Computed values

Task: estimate the r²SCAN+rVV10 result for a free-standing (010) slab of polar orthorhombic (Pca21) Hf0.5Zr0.5O2 with 6 cation layers (polar axis c, Hf and Zr in alternate planes, 1×2 cell, bare) (remark: not checked against measurements; it may have no barrier to the lower form; only metastable; the k-mesh can miss a band edge).
Answer: electron affinity (from the bulk band edge, mean of both faces) 3.15 eV

Task: estimate the r²SCAN+rVV10 result for a free-standing (001) slab of antipolar orthorhombic (Pbca) ZrO2 with 6 cation layers (indexed on a 10.1 × 5.3 × 5.1 Å cell, with 2 H2O taken up on each face per 53 Å² cell) (remark: not checked against measurements; sensitive to the arrangement of H; the k-mesh can miss a band edge).
Answer: electron affinity (from the bulk band edge, mean of both faces) 2.09 eV

Task: estimate the one-shot HSE06 on r²SCAN+rVV10 orbitals and geometries result for a free-standing (011) film of 4 cation layers cut from polar orthorhombic (Pca21) HfO2 (polar axis c, with 1 × (OH⁻ added on the positive face and H⁺ added on the negative face) per 37 Å² cell) (remark: not checked against measurements; sensitive to the arrangement of H; the k-mesh can miss a band edge).
Answer: electron affinity (from the bulk band edge, polarization's positive face) 1.84 eV and electron affinity (from the bulk band edge, polarization's negative face) 0.68 eV

Q: What does HSE06 on r²SCAN+rVV10 geometries give for an isolated slab of 4 cation layers cleaved from bulk rutile GeO2 (P42/mnm) along the (100) plane (bare) (remark: not checked against measurements; the k-mesh can miss a band edge)?
A: The electron affinity (from the bulk band edge, mean of both faces) is 5.79 eV.

Task: estimate the one-shot HSE06 on r²SCAN+rVV10 orbitals and geometries result for a free-standing (100) film of 6 cation layers cut from rutile (P42/mnm) TiO2 (at -2% biaxial strain, bare) (remark: not checked against measurements; one-shot gaps come out too wide in this compound; the k-mesh can miss a band edge).
Answer: electron affinity (mean of both faces) 4.50 eV and calculated band gap (counting any surface states) 4.2 eV

Q: What does one-shot HSE06 on r²SCAN+rVV10 orbitals and geometries give for a free-standing (111) film of 6 cation layers cut from cubic (fluorite, Fm-3m) CeO2 (bare) (remark: not checked against measurements; one-shot gaps come out too wide in this compound; the k-mesh can miss a band edge)?
A: The electron affinity (from the bulk band edge, mean of both faces) is 2.78 eV.